{"compound": "Rb2MgMnF6", "space_group": "P4/mmm", "system": "neutral Rb interstitial, 30-atom cell, from the pure elements", "method": "r2SCAN meta-GGA", "remark": "not the ground state", "defect formation energy [eV]": 6.07}
{"compound": "Sn3Pb5S2Se4Te2", "space_group": "I4/mmm, tetragonal", "method": "HSE06 hybrid DFT", "remark": "doubtful: it includes the strain energy of another functional's geometry", "mixing energy relative to Sn4SSe2Te and Pb4SSe2Te in the P4/mmm structure [meV atom⁻¹]": 8.745}
{"compound": "MnRu2RhGa2", "space_group": "C2/m, monoclinic", "method": "SevenNet-l3i5 (machine-learned potential)", "remark": "not the ground state", "atomic volume [Å³/atom]": 13.8}
{"compound": "Ca3MgO8", "space_group": "R-3, rhombohedral", "method": "DD-PBE0", "calculated E_gap [eV]": 6.99}
{"compound": "ThIrAl", "space_group": "P-62m, hexagonal", "system": "(10-10) facet, film thickness 6.2 Å", "method": "HSE06 hybrid DFT", "electronic density of states near the Fermi level (within about 0.2 eV) [states/eV per atom]": 0.447}
{"compound": "BaN3Br", "space_group": "P2_1/m, monoclinic", "method": "MACE-MPA-0 (machine-learned potential)", "formation enthalpy [eV atom⁻¹]": -0.92}
{"compound": "Hf3Mn2Ir", "space_group": "P4/mmm", "method": "GAM", "magnetic moment per atom [Bohr magnetons per atom]": 0.14}
{"compound": "Nb2RuAl3", "space_group": "P6_3/mmc, hexagonal", "system": "(10-10) facet, film thickness 13.4 Å", "method": "MGGAC", "work function φ [eV]": 4.16}
{"compound": "MgV2O6 (magnesium metavanadate)", "space_group": "C2/m, monoclinic", "method": "DFT (PBEsol)", "calculated largest energy gap near the Fermi level [eV]": 2.539, "calculated gap between the highest occupied and lowest unoccupied levels [eV]": 2.539}
{"compound": "RbScTe2", "space_group": "P6_3/mmc, hexagonal", "system": "neutral missing Rb atom, 32-atom simulation cell, with respect to the elemental phases", "method": "DFT-LDA", "remark": "doubtful: it includes the strain energy of another functional's geometry", "defect formation energy [eV]": 2.38}
{"compound": "rock-salt lutetium monosulfide", "method": "PET-MAD-S 1.6 (machine-learned potential)", "bulk elastic modulus [GPa]": 105}
{"compound": "ordered In0.5Al0.5As", "space_group": "P3m1, trigonal", "system": "(11-20) facet, film thickness 8.3 Å", "method": "HSE06 hybrid DFT", "surface energy per unit area [J/m2]": 0.54}
{"compound": "MoCoP", "space_group": "Pnma, orthorhombic", "system": "(100) facet, film thickness 5.7 Å", "method": "DFT (PBEsol)", "work function φ [eV]": 4.97}
{"compound": "LaYAgCu", "space_group": "P4mm, tetragonal", "system": "(110) facet, film thickness 10.0 Å", "method": "r2SCAN meta-GGA", "electronic density of states near the Fermi level (within about 0.2 eV) [states/eV per atom]": 0.873}
{"compound": "Pt5Zn2Al", "space_group": "Pbam, orthorhombic", "system": "(100) facet, film thickness 13.5 Å", "method": "r2SCAN meta-GGA", "electronic density of states near the Fermi level (within about 0.2 eV) [states/eV per atom]": 0.444}
{"compound": "SrInP", "space_group": "P3m1, trigonal", "method": "LAK", "calculated largest energy gap near the Fermi level [eV]": 1.045, "calculated gap between the highest occupied and lowest unoccupied levels [eV]": 1.045}